Calculated properties

* Nb interstitial impurity inside a free-standing trigonal-prismatic (2H) WSe2 monolayer: rev-vdW-DF2 (remark: the same atoms are lower as another defect; not checked against measurements) binding energy of the free neutral atom to the sheet (positive if bound) 2.69 eV